DFT results

Calculations on LuSi (space group Cmcm, no. 63) (Si-rich by 0.2 at.%) with RPBE + dilute-defect thermodynamics (remark: the same calculation in r2SCAN missed its lab check on diffusion in compounds) yield an effective diffusion activation energy, Lu vacancy mechanism, c direction, 300 °C, including vacancy formation and migration of 2.72 eV, an effective diffusion activation energy, Si vacancy mechanism, c direction, 300 °C, including vacancy formation and migration of 3.85 eV, an apparent c-axis diffusion activation energy at 300 °C, Lu antisite–vacancy complex mechanism, formation plus migration of 10.58 eV, an effective activation energy for divacancy-mediated diffusion along the c axis at 300 °C (formation + migration) of 4.28 eV, a c-axis effective activation energy for diffusion mediated by Lu interstitials at 300 °C, E_f + E_m of 8.93 eV and a c-axis effective activation energy for diffusion mediated by Si interstitials at 300 °C, E_f + E_m of 2.86 eV.
With RPBE + dilute-defect thermodynamics, we obtain for Al3Lu (space group Pm-3m, no. 221) (Lu-rich by 0.2 at.%) (remark: the same calculation in r2SCAN missed its lab check on diffusion in compounds; a lower path may exist) an effective activation energy for Lu vacancy-mediated diffusion at 300 °C (formation + migration) of 5.76 eV, an apparent diffusion activation energy at 300 °C, Al antisite–vacancy complex mechanism, formation plus migration of 8.79 eV, an effective activation energy for divacancy-mediated diffusion at 300 °C (formation + migration) of 4.83 eV and an apparent activation energy for interstitial-mediated diffusion at 300 °C, Lu interstitial, formation plus migration of 2.27 eV.